Calculations on Ag3 C6 In1 N6 (P-31m, trigonal) with TASK yield a calculated excess of the least direct gap over the band gap in TASK of 0.00 eV.